- BaCu2GeO4 (I222): HSE06 hybrid DFT total magnetic moment per atom 0.00 Bohr magnetons per atom
- As (Pm-3m): GGA-PBE density 6.11 g/cc, ΔE vs. competing phases 118 meV atom⁻¹, cohesive energy per atom 2.85 eV per atom, DOS(EF) 0.44 per eV per atom [experimental value: As (R-3m): cohesive energy = 290 kJ/mol (standard atomisation enthalpy); As (grey, R-3m): density = 5.73 g/cm³ (293 K)]